Computed values

DFT (r2SCAN) gives Co<sub>9</sub>P (C2/m, monoclinic) a net magnetic moment of 1.5 μB/atom.

r2SCAN+rVV10 gives TiS<sub>2</sub> (Ibam, orthorhombic) a net magnetic moment of 0.0 μB/atom.